* La2YSb2 (P4/mbm), neutral Sb monovacancy, 30-atom simulation cell: optB88-vdW N(E) within ~0.4 eV of EF 1.067 states/eV per atom
* Ba4Mo2S7O (C2/m): SOGGA N(E) within ~0.4 eV of EF 0.454 states/eV per atom
* Nb2MoReS8 (Imm2), Bi replacing S (site 3 of 4), 1 of 16 replaced: optB88-vdW (remark: doubtful: the average over energy may be far from the value at the Fermi level itself, and can even change the other way) N(E) within ~0.4 eV of EF 0.545 states/eV per atom
* Sn3Sb2Se6 (P-31m): MS-B86bl (remark: doubtful) N(E) within ~0.4 eV of EF 0.138 states/eV per atom
* LaAg3Zn2 (P6/mmm), neutral Zn vacancy, 36-atom cell: LDA N(E) within ~0.4 eV of EF 0.573 states/eV per atom
* Mn3Co4Si (I4/mmm), Ge replacing Si, 1 of 4 replaced: PBEsol N(E) within ~0.4 eV of EF 0.591 states/eV per atom, spin polarization near EF 79.56 %, M_tot per cell 51.98 μ_B, maximum local spin moment 2.868 μ_B
* Hf8C5N3 (R-3m), neutral Hf monovacancy (next to 3 C and 3 N), 32-atom simulation cell: HISS N(E) within ~0.4 eV of EF 0.081 states/eV per atom
* δ-Sb2Te, As replacing Sb (site 1 of 3), 1 of 24 replaced: HISS (remark: doubtful) N(E) within ~0.4 eV of EF 0.102 states/eV per atom
* La4Cu6ZnCdSn8 (I-42m): WC N(E) within ~0.4 eV of EF 0.302 states/eV per atom
* La7Bi3N2 (I4/mmm), Fe replacing Bi (9-fold site), 1 of 6 replaced: HSE06 N(E) within ~0.4 eV of EF 0.526 states/eV per atom
* Mo3Al8 (C2/m), Au replacing Mo (11-fold site), with 11.1% gold: r²SCAN N(E) within ~0.4 eV of EF 0.252 states/eV per atom
* YSi2 (P6/mmm): vdW-DF2 N(E) within ~0.4 eV of EF 0.534 states/eV per atom
* YRuPdSi2 (I-4m2), Ga replacing Si, 1 of 10 replaced: PBEsol N(E) within ~0.4 eV of EF 0.442 states/eV per atom
* PtNiSi (P4/nmm), In substituting for Si, 1 in 8: HSE03 N(E) within ~0.4 eV of EF 0.118 states/eV per atom
* Zr5Si3 (P-31m): PBEsol N(E) within ~0.4 eV of EF 0.516 states/eV per atom
* YCo2Si2 (I4/mmm), Fe replacing Co, with 25% iron: HISS N(E) within ~0.4 eV of EF 0.232 states/eV per atom
* Mg3AgIn (Pm-3m), neutral Ag monovacancy, 30-atom simulation cell: r²SCAN N(E) within ~0.4 eV of EF 0.318 states/eV per atom
* Ca2Ga6SiGe (Amm2): r²SCAN N(E) within ~0.4 eV of EF 0.246 states/eV per atom
* YGaGe (P3m1), neutral Ga-on-Ge antisite, 24-atom simulation cell: HSE06 N(E) within ~0.4 eV of EF 0.160 states/eV per atom
* La2Ir4GaSi3 (P-4m2), neutral Ga-on-Si antisite (5-fold site), 30-atom cell: HSE06 N(E) within ~0.4 eV of EF 0.449 states/eV per atom
* Ti4MoC5 (R-3m): HSE06 N(E) within ~0.4 eV of EF 0.185 states/eV per atom
* MgPt5P (P4/mmm), Ag replacing Mg, 1 of 4 replaced: SCAN N(E) within ~0.4 eV of EF 0.462 states/eV per atom
* Ba3Fe2PbO9 (P-3m1): PBEsol+SOC N(E) within ~0.4 eV of EF 0.262 states/eV per atom, maximum local spin moment 3.086 μ_B, magnitude of the largest atomic orbital magnetic moment 0.017 μ_B
* LaTi2AlO6 (Pmc21), neutral O monovacancy (site 3 of 4), 40-atom simulation cell: PBEsol N(E) within ~0.4 eV of EF 0.490 states/eV per atom
* Nb2AlC MAX phase, Pb replacing Nb, 1 of 16 replaced: HSE12s N(E) within ~0.4 eV of EF 0.316 states/eV per atom
* NiBi2(110) (Pa-3), 6.9 Å thin film: vdW-DF3-opt1 N(E) within ~0.4 eV of EF 0.531 states/eV per atom
* TaW2MoS8 (Cm), Se replacing S (site 1 of 8), 1 of 32 replaced: r2SCAN+D3(BJ) N(E) within ~0.4 eV of EF 0.234 states/eV per atom
* Ti2ZnN (P63/mmc), Si substituting for Zn, 1 in 8: r2SCAN+D3(BJ)-ATM N(E) within ~0.4 eV of EF 0.449 states/eV per atom
* Pd2O3 (Cmmm), neutral Pd self-interstitial, 30-atom simulation cell: optB88-vdW (remark: doubtful: the cells may differ in a second way, such as a distortion that only some of them made, so their differences needn't come from the stated change) N(E) within ~0.4 eV of EF 0.396 states/eV per atom
* Hf2CrIn (P4/mmm), neutral Cr monovacancy, 32-atom simulation cell: HSEsol N(E) within ~0.4 eV of EF 0.419 states/eV per atom
* PtPd3Sb (C2/m), In replacing Pd (next to 6 Pd, 1 Pt and 5 Sb), 1 of 18 replaced: BEEF-vdW N(E) within ~0.4 eV of EF 0.620 states/eV per atom
* BaIr (R-3m), neutral Ir monovacancy, 28-atom simulation cell: PBEsol (remark: doubtful) N(E) within ~0.4 eV of EF 1.124 states/eV per atom, M_tot per cell 0.002 μ_B